cubic Mg1 O8 Ti4 (F-43m, cubic)
functional: r2SCAN meta-GGA
rigidity modulus: 70 GPa
Young's modulus: 181 GPa

triclinic Fe10 O11 (P-1, triclinic)
functional: r2SCAN+U
rigidity modulus: 65 GPa
Young's modulus: 172 GPa

alpha-quartz SiO2
functional: derived from the RPA on the volume (on r2SCAN's orbitals)
density (RPA): 2.632 g/cc
observed: density 2.65 g/cm³ (α-quartz (low quartz))

rock-salt BaO (Fm-3m)
functional: AFQMC on cohesion (with the RPA's size correction)
atomisation energy per atom calculated with AFQMC: 5.12 eV/atom
ratio of the correlation contribution to the total cohesive energy: 40.3 %
observed: cohesive energy 5.15 eV per atom (from formation heats)

triclinic P3 Ru1 (P-1, triclinic)
functional: r2SCAN meta-GGA
volume: 15.3 Å^3/atom

orthorhombic Al1 Sc2 Y1 (Immm, orthorhombic)
functional: r2SCAN meta-GGA
rigidity modulus: 42 GPa
Young's modulus: 101 GPa

chalcopyrite MgSnAs2 (I-42d, tetragonal)
functional: HSEsol
calculated bandgap: 1.28 eV

orthorhombic La2 N3 Ru1 (Immm, orthorhombic), u: 3.4, j: 0.48, double counting: following, bands: pbesol, kelvin: 600
functional: PBEsol+DMFT at 600 K with U = 3.4 eV and J = 0.48 eV
smaller of the magnetic-ion shares of the valence and conduction band edge states in DMFT, taken as 0 when no gap exists or a wide band sets it: 0.00 %

monoclinic Br2 C12 F8 N2 (P21/c, monoclinic)
functional: r2SCAN+D4
rigidity modulus: 5 GPa
Young's modulus: 14 GPa

cubic Na2 Se3 Sn2 (I213, cubic)
functional: r2SCAN+rVV10
volume: 26.4 Å^3/atom

monoclinic Fe4 O9 Ta2 (Cc, monoclinic)
functional: r2SCAN+U
volume: 11.3 Å^3/atom

(111) orthorhombic Fe3 Pd13 surface (Amm2, orthorhombic)
functional: r2SCAN meta-GGA
surface energy γ: 1.55 J/m2

tetragonal Cd2 Cu1 Ga1 Te4 (I-4, tetragonal)
functional: HSE06 hybrid DFT
calculated smallest direct band-gap energy E_g,dir: 1.26 eV

BeSnP2 (I-42d)
functional: r2SCAN meta-GGA
magnetization M: 0.00 Bohr magnetons per atom

trigonal Ag1 Cd1 Na1 Se2 (P3m1, trigonal)
functional: r2SCAN meta-GGA
formation energy per atom: -0.74 eV/atom

Na2Ni3O5 (P-1)
functional: r2SCAN+U
formation energy per atom: -1.32 eV/atom